Simulation summary

rev-vdW-DF2 run on reaction IrCp(CO)2* + H* → Ir(CO)2* + CpH* on Ir(111) (remark: the saddle is only one stage's, and another may be higher; a lower path, on which other bonds change too, may exist; DFT didn't follow the whole path) finished: Ir-C distance in the transition state (breaking bond) = 2.18 Å, C-H distance in the transition state (forming bond) = 1.62 Å, magnitude of the transition state's imaginary frequency (rigid slab) = 821 cm-1, net Bader charge on the adsorbate in the transition state = -0.07 e, zero-point correction to the forward barrier = -0.08 eV
PBE0-D3(BJ)//ωB97X-D3(BJ) run on gas-phase protolysis Pt(CH3)3Cp + CH3OH → Pt(CH3O)(CH3)2Cp + CH4 (remark: the same calculation in ωB97M-V missed its lab check on transition metals' reaction enthalpies) finished: reaction enthalpy at 298 K = 26.6 kJ/mol
DFT (r2SCAN) run on oxygen vacancy near the a-SiO₂/a-InGaZnO₄ interface, 3.1 Å into the amorphous InGaZnO4 from interface 2, total charge 0, reaction: the O vacancy + H2 → 2 H on its cations (remark: one path at one site in one model; an end point may not be fully relaxed; the path dips below its end; not checked against measurements) finished: energy of the final state relative to the neutral site alone and H2 in the gas = 0.26 eV
rev-vdW-DF2 run on elementary step cyclo[C(C(CH₂)(CH₃))CHCHC(CH₃)CHCH]* + O* -> cyclo[C(C(CH)(CH₃))CHCHC(CH₃)CHCH]* + OH* on the Ru(10-11) surface finished: C-H distance in the transition state (breaking bond) = 1.40 Å, H-O distance in the transition state (forming bond) = 1.37 Å, magnitude of the transition state's imaginary frequency (rigid slab) = 1510 cm-1, net Bader charge on the adsorbate in the transition state = -1.32 e, zero-point correction to the forward barrier = -0.16 eV
ωB97M-V//ωB97X-D3(BJ) run on gas-phase dissociative electron attachment e⁻ + SiH3Me → SiH2Me + H⁻ (remark: not checked against measurements) finished: thermochemical threshold energy at 0 K = 3.20 eV
PBEsol on HSE06 geometries run on Si, W in an interstitial position, charge +1, spin 1/2, about C3v symmetry, nucleus: Si with 4 Si at 2.34 to 2.47 Å and 1 W at 2.44 Å, 2.44 Å from the atom with the most spin, mean of 3 alike (remark: sensitive to the k-mesh; the isotropic part lacks core polarization) finished: isotropic ²⁹Si hyperfine coupling a = -2.11 MHz, axial ²⁹Si hyperfine coupling b (A∥ = a + 2b) = -1.48 MHz
B3LYP-D4/C-PCM with no outer waters run on [Zn(NO₃)₂(H₂O)₄] in aqueous solution, octahedral, singlet, ligand bound by 2 O; ligand, in any protonation state: nitrate finished: highest harmonic wavenumber = 3824 cm-1
CCSD(T) with measured sublimation enthalpies run on reaction 1/2 [RhCl(PF3)2]2(g) + 1/4 N2H4(g) → Rh(s) + 2 PF3(g) + 1/4 N2(g) + HCl(g) finished: reaction enthalpy at 298 K = 0.68 eV
PBE0-D3(BJ) on r2SCAN+rVV10 geometries run on hybrid organosilica glass (SiCOH) with CH₂ substituted for one in four bridging oxygens (simulation cell Si₃₂C₁₆O₄₈H₃₂), one Ne atom, energetically preferred site in one glass model, centered 2.75 Å from the nearest atom of the unperturbed network, closest approach Ne–H at 2.76 Å (remark: not checked against measurements; the glass is a bond-switching model) finished: solution energy (from the free gas, negative if bound) = -0.06 eV
LAK on r2SCAN geometries run on amorphous indium gallium zinc oxide with an atomic ratio of In:Ga:Zn = 2:1:2, Zn atom (neighbours O at 1.97, 2.00, 2.06 and 2.16 Å; H at 1.66 Å; nearest metal Zn at 2.63 Å; 1.66 Å from the defect) at interstitial H (charge 0; as H on metal; nearest metals Zn at 1.7 Å, Ga at 3.0 Å, Zn at 3.4 Å, In at 3.4 Å and In at 3.5 Å) (remark: a learned potential made the glass; the structure isn't a minimum in HSE06; the isotropic part lacks core polarization; this form is never the stable one in HSE06) finished: isotropic ⁶⁷Zn hyperfine coupling = -11.9 MHz, principal ⁶⁷Zn hyperfine value (smallest in size) = 18.4 MHz, principal ⁶⁷Zn hyperfine value (middle in size) = -25.2 MHz, principal ⁶⁷Zn hyperfine value (largest in size) = -28.9 MHz
scalar-relativistic LDA run on single gas-phase pair of neutral Ge and Os atoms, lowest state found, impact parameter b = 0, vs. Ecm (remark: not checked against measurements) finished: distance of closest approach (at 300 eV) = 0.892 Å, distance of closest approach (at 1000 eV) = 0.666 Å, distance of closest approach (at 3000 eV) = 0.4936 Å
BEEF-vdW on rescaled rev-vdW-DF2 geometries run on Si-terminated MnP-type RhSi(011) with one Si atom replaced by B at a depth of 1.4 Å, b < a < c setting (remark: the same calculation in rev-vdW-DF2 missed its lab check on pure metals) finished: substitution energy (B taken from gaseous BH3 minus 3/2 H2, Si returned to solid Si) = 0.87 eV, segregation energy (from the like site 4.2 Å deep, negative if this site is favored) = -0.12 eV
r2SCAN+rVV10 run on Pt(110) substrate with a pseudomorphic Cu coating, 3 ML thick (remark: the program warned about an electronic state; the slab's magnetism may be an artefact; two layers have merged into one denser, buckled layer) finished: work function = 4.77 eV, shortest distance from the first layer to substrate Pt = 2.52 Å, Bader charge per atom of the first layer = 0.25 e, magnitude of the top layer's Hirshfeld spin moment per atom = 0.00 μB, top layer's d-band centre relative to the Fermi level = -2.22 eV
ωB97M-V/SMD//B3LYP-D4 run on aqueous cleavage of the Si-N bond of Si(OH)-NH at a corner of the cage Si4(NH)6, whose other corners bear H (a cluster model of silicon nitride) by acid hydrolysis with H3O⁺, extra explicit waters: 3, etchant: 1 M, mechanism: associative (remark: this method missed its lab check; the change with temperature is unreliable; ωB97M-V's Si-N barriers are far below those from measured etch rates) finished: Gibbs energy barrier at 80 °C (largest rise from the reactants or any minimum reached first) = 19.4 kJ/mol, log10 of the Eyring rate per bond in s⁻¹ (80 °C, 1 mol/L of etchant) = 10.0, Gibbs energy barrier at 160 °C (largest rise from the reactants or any minimum reached first) = 29.9 kJ/mol, log10 of the Eyring rate per bond in s⁻¹ (160 °C, 1 mol/L of etchant) = 9.3
PBEsol + Boltzmann transport with a constant mean free path run on MoZn7 (Fm-3m), r2SCAN structure (remark: not checked against measurements) finished: transverse orbital magnetoresistance Δρ/ρ (averaged over three axes, with field times mean free path at 100 T nm) = 1.2 %, transverse orbital magnetoresistance Δρ/ρ (averaged over three axes, with field times mean free path at 1000 T nm) = 40 %, longitudinal orbital magnetoresistance Δρ/ρ (averaged over three axes, with field times mean free path at 100 T nm) = 0.33 %, longitudinal orbital magnetoresistance Δρ/ρ (averaged over three axes, with field times mean free path at 1000 T nm) = 7.4 %
r2SCAN+rVV10 run on IrAl(001)/BaTiO₃(001)/IrAl(001) capacitor (P4mm film, Ir-terminated electrodes) under short-circuit boundary conditions, 17 cation-containing layers, TiO₂ facing the electrodes, IrAl of CsCl type strained into registry with the film, atomically abrupt, monodomain (remark: the same calculation in HSE06 missed its lab check; the electrode is strained by up to 6.2%; carriers spilled into the film in r2SCAN+rVV10, so barriers and fields reflect a pinned band edge, not the interface) finished: electron barrier (interface that the polarization points away from) = 0.27 eV, electron barrier (interface that the polarization points toward) = -0.26 eV, hole barrier (interface that the polarization points away from) = 1.95 eV, hole barrier (interface that the polarization points toward) = 2.48 eV
DFT (r2SCAN) run on monoclinic HfO₂, substitutional Os impurity at the Hf site, total magnetic moment 0 μB for q = -2 and 1 μB for q = -3 (remark: a lower electronic state was found; one charge is never the lowest (negative U); such energies were too low in their lab check) finished: vertical photoionization energy (electron release from charge -3) = 2.51 eV
DFT (r2SCAN) run on hafnon (HfSiO₄), O vacancy, charge state +2 (remark: such values missed their lab check; the frozen core may make Si's shifts 10 to 20% too large) finished: initial-state Si 2p binding-energy shift from the perfect crystal (one atom 2.5 Å from the defect's centre) = 0.99 eV, initial-state Si 2p binding-energy shift from the perfect crystal (one atom 3.3 Å from the defect's centre) = 0.66 eV, initial-state Si 2p binding-energy shift from the perfect crystal (one atom 5.2 Å from the defect's centre) = 0.79 eV
TASK on r2SCAN geometries run on Ge (Fd-3m) with Ga on 1.56% of the Ge sites (6.8×10²⁰ cm⁻³), periodic array of neutral dopants, at the undoped r2SCAN lattice, no spin-orbit coupling, conduction band edge taken at L (remark: not checked against measurements) finished: Fermi level below the valence band edge (undoped host with as many holes in rigid bands) = 0.361 eV, density of states at the Fermi level (undoped host with as many holes in rigid bands) = 3.1e+21 per eV per cm³
ωB97M-V//PBE0-D3(BJ) run on gas-phase reaction HfCl3(NEt2) → HfCl3(NHEt) + C2H4 (remark: not checked against measurements) finished: reaction enthalpy at 298 K = 80.6 kJ/mol, Gibbs energy of reaction at 298 K and 1 bar = 30 kJ/mol, Gibbs energy of reaction at 500 K and 1 bar = -6 kJ/mol, Gibbs energy of reaction at 700 K and 1 bar = -42 kJ/mol
dielectric-dependent range-separated hybrid r2SCAN run on NH_Se in free-standing monolayer 1T-PtSe₂ finished: most stable charge with Fermi level in mid gap = 0.00 e, only stable charge = 0.00 e
r2SCAN+rVV10 run on AbC AcB structure of the antiparallel (AP) bilayer with HfSe₂ above ZrSe₂, stacking order: bottom → top, anions: uppercase, in-plane lattices: strained to match (remark: not checked against measurements) finished: interlayer spacing between the facing atomic planes = 3.178 Å, electrostatic potential step (vacuum above minus below) = 88.5 mV, interlayer shear mode of rigid layers = 12.7 cm-1, interlayer breathing mode of rigid layers = 28.6 cm-1, electron transfer from the lower layer to the upper = -2.12 ×10¹² cm⁻²
ωB97M(2)//PBE0-D3(BJ) run on gas-phase reaction GeH3(nPr) → GeH3 + nPr finished: bond dissociation enthalpy at 298 K = 320.1 kJ/mol
DFT (PBEsol) run on polar orthorhombic (Pca21) Hf₀.₅Zr₀.₅O₂ with Sc on 6.25% of the cation sites and compensating vacancies on 1.56% of the O sites, (001)-oriented film at -1% biaxial strain, single Hf₁₅Zr₁₅Sc₂O₆₃ special quasirandom structure, lowest unconstrained polarization-switching path found for 32 formula units (remark: not checked against measurements; the path passes a structure below both polar states) finished: switching barrier = 28.8 meV per formula unit